First-principles data

formula	symmetry	case	theory	remark	result
AgScSe2	P4_2/m	-	DFT (PBEsol)	-	ΔHf -0.85 eV atom⁻¹
LiHg2TlO4	I-42m	-	SevenNet-0+D3(BJ) (machine-learned potential)	-	atomic volume 15.8 Å3/atom
Y3MnAl3SiGe	P-6	spins alternating (10-11) planes	DFT (r2SCAN)	doubtful: it includes the strain energy of another functional's geometry	energy relative to the FM-initialized state -165.6 meV per Mn atom
MgHg4Zn2S7	Imm2	-	DFT (PBEsol)	-	ΔHf -0.52 eV atom⁻¹